Computed values

When CdPb4S2Se3 (R-3m, No. 166) (with the lattice vectors of Pb4MgS2Se3) is calculated with HSE, the calculated band gap is 0.89 eV.

When Ru5W2 (R-3m, No. 166) (ε_biax = -1.2% in the (0001) plane) is calculated with HSE, the volume is 13.8 Å³/atom.

When VNb3O8 (Pmmm, No. 47) is calculated with r²SCAN, the volume is 11.5 Å³/atom.

When RbBrF6 (R-3m, No. 166) is calculated with r²SCAN, the volume is 16.7 Å³/atom.

We ran HSE03 on Hf3S5Te (P31m, No. 157) and found that its calculated band gap is 1.30 eV.

When WZnO4 (P2/c, No. 13) (ε_biax = -2% in the (010) plane) is calculated with HSE, the calculated smallest direct gap is 4.438 eV, the energy relative to the unstrained cell is 7.957 meV/atom and the mean in-plane stress, positive in tension is -5.545 GPa.

We ran r²SCAN on CrCs2Br6 (Fm-3m, No. 225) (uniaxial strain ε = +3% along [110]) and found that its density of states within about 0.2 eV of the Fermi level is 1.594 states/eV per atom, its spin polarisation near the Fermi level is 50.22 %, its largest spin moment on one atom is 2.899 μB, its energy relative to the unstrained cell is 0.686 meV/atom and its uniaxial stress, positive in tension is 0.281 GPa.

We ran HSE on Sc2LaO4 (Cmcm, No. 63) and found that its volume is 12.6 Å³/atom.

We ran DFT-LDA on IrCuAl6 (P-6m2) and found that its density of states within about 0.2 eV of the Fermi level is 0.340 states/eV per atom.

We ran mBJ on MnAg2MgO4 (P2/m, No. 10) and found that its largest spin moment on one atom is 2.588 μB.

When Sr4GeSeCl2 (P2/m) is calculated with PBE0, the calculated smallest direct gap is 1.114 eV and the median energy of the optical transitions is 4.506 eV.

When Nb3TaN4 (P2_1/m, No. 11) (P = 3 GPa) is calculated with SevenNet-l3i5 (machine-learned potential), the volume is 11.0 Å³/atom.